Computed values

one carbon atom introduced into the amorphous Ru80P20 structure, in a single cell, at the most stable site, nearest Ru atoms at 2.06, 2.07, 2.07, 2.11, 2.19, 2.20 Å, bare DFT energy without ZPE by PBEsol on rescaled r2SCAN geometries (remark: not checked against measurements; a learned potential made the glass) -> solution energy at the most stable site (per atom, from diamond) 0.27 eV
an extra O atom in amorphous NbN, in one cell, at the most stable site, with nearby atoms Nb 2.09, Nb 2.17, Nb 2.19, Nb 2.26, Nb 2.35 Å away, without zero-point energy by DFT (r2SCAN) (remark: not checked against measurements; a cell of the glass isn't fully settled; a learned potential made the glass) -> solution energy at the most stable site (per atom, from triplet O2 gas) -4.32 eV